{"formula": "V_O near the a-SiO₂/a-InGaZnO₄ interface", "case": "0.3 Å into the amorphous SiO2 from interface 1, at a site bonded to 1 In + 1 Si + 1 Zn, Fermi level at the VBM of amorphous InGaZnO4, against O2 molecules", "xc": "r2SCAN", "remark": "one site in one model; a nearby site is lower; a lower state of another sort isn't counted; not converged with the cell's size; not checked against measurements", "formation energy (charge +2) [eV]": 1.67}
{"formula": "Ti(cyclo[CCHCHCHCHCH])(C6H6) adsorbed on Si-terminated C49-TiSi2(021) (axes a < c < b)", "xc": "r²SCAN+rVV10//rev-vdW-DF2", "remark": "the same calculation in rev-vdW-DF2 missed its lab check", "formation energy (against Ti(s), CH4(g) and H2(g)) [eV]": 12.29}
{"formula": "F on O's site in amorphous In-Ga-Zn oxide (In:Ga:Zn = 2:2:1)", "case": "mean over sites, Fermi level at the conduction band minimum, against ½F2 and ½O2", "xc": "HSE06", "remark": "a learned potential made the glass; not checked against measurements; some sites trap no further electrons; some of its traps are shallow in r2SCAN, and may ionise in a larger cell", "formation energy (charge -1) [eV]": 0.43}
{"formula": "SiH₂ on Co(0001)", "xc": "rev-vdW-DF2", "remark": "this method missed its lab check", "formation energy (against SiH4(g) and H2(g)) [eV]": -1.33}
{"formula": "Rh(CH3C(O)CHC(CH2)O)(acac)2 adsorbed on Rh(111)", "case": "acac: acetylacetonate", "xc": "optB88-vdW//rev-vdW-DF2", "remark": "the same calculation in rev-vdW-DF2 missed its lab check", "formation energy (against Rh(s), CH4(g), H2O(g) and H2(g)) [eV]": 13.03}
{"formula": "F_O defect in a-In-Zn-O (In/Zn = 1/3)", "case": "at an O site originally bonded to Zn at 1.95 Å, Zn at 1.99 Å, Zn at 2.04 Å, In at 2.08 Å, Fermi level at the conduction band minimum, against ½F2 and ½O2", "xc": "r2SCAN", "remark": "a learned potential made the glass; not checked against measurements; one site in one model; may include the glass's own relaxation; the ion has left its site, so it's more like an interstitial near a neutral vacancy; in a larger cell the conduction band may take its electrons", "formation energy (charge -1) [eV]": 0.52}
{"formula": "one added water molecule (whole or as two hydroxyls) in amorphous In-Ga-Zn oxide (In:Ga:Zn = 1:4:1)", "case": "at a site beside a void where it rests at charge 0 as two hydroxyls, with O bonded to Ga at 1.97 Å, In at 2.19 Å, and O bonded to Ga at 1.97 Å, Ga at 2.04 Å, Zn at 2.44 Å, Fermi level at the conduction band minimum, against water vapour", "xc": "r2SCAN", "remark": "a learned potential made the glass; not checked against measurements, and a related check on crystals missed; without dispersion; one site in one model; includes a lasting rearrangement of the glass", "formation energy (charge 0) [eV]": -0.87}
{"formula": "SiHI₂ adsorbed on Si-terminated t-MoSi₂(112)", "xc": "RPBE//rev-vdW-DF2", "remark": "the same calculation in rev-vdW-DF2 missed its lab check; some starts fell apart, so it may be short-lived", "formation energy (against HI(g), SiH4(g) and H2(g)) [eV]": -1.76}